Simulation summary

Nb_5 cluster on the hydroxylated (-111) surface of monoclinic HfO2 with 2.3 nm⁻² terminal OH and 2.3 nm⁻² bridging OH (lowest flat-lying form) was studied in r²SCAN+rVV10 (remark: the flat form isn't level), where its minimum Nb–Nb distance within the cluster equals 2.25 Å, its nearest-neighbor distance to a surface O atom equals 2.17 Å, its Q_Bader of the cluster equals 1.08 e, its Hirshfeld-partitioned net spin moment on the supported cluster equals 1.1 Bohr magnetons and its cluster–substrate binding energy excluding the relaxation of the detached cluster (positive = bound) equals 7.25 eV.

Within PBEsol, a 6-atom Nb cluster on bare tetragonal W2N(001), of the β-Mo2N type (lowest flat-lying form) (remark: the surface is metastable, as it has a lower form) is found to have a minimum Nb–Nb distance within the cluster of 2.58 Å, a nearest-neighbor distance to a surface N atom of 2.02 Å, a Q_Bader of the cluster of 2.13 e, a Hirshfeld-partitioned net spin moment on the supported cluster of 0.0 Bohr magnetons and a cluster–substrate binding energy excluding the relaxation of the detached cluster (positive = bound) of 25.44 eV.

Nb_2 on clean ZrN(100) (lowest flat-lying form) was studied in r²SCAN+rVV10, where its minimum Nb–Nb distance within the cluster equals 2.32 Å, its nearest-neighbor distance to a surface N atom equals 2.09 Å, its Q_Bader of the cluster equals -0.16 e, its Hirshfeld-partitioned net spin moment on the supported cluster equals 0.4 Bohr magnetons and its cluster–substrate binding energy excluding the relaxation of the detached cluster (positive = bound) equals 6.58 eV.

a 6-atom Nb cluster on TiN(111), with a full layer of O in the places of the next N (lowest flat-lying form) was studied in r²SCAN+rVV10 (remark: an idealized termination), where its minimum Nb–Nb distance within the cluster equals 2.32 Å, its nearest-neighbor distance to a surface O atom equals 2.04 Å, its Q_Bader of the cluster equals 3.24 e, its Hirshfeld-partitioned net spin moment on the supported cluster equals 0.1 Bohr magnetons and its cluster–substrate binding energy excluding the relaxation of the detached cluster (positive = bound) equals 10.36 eV.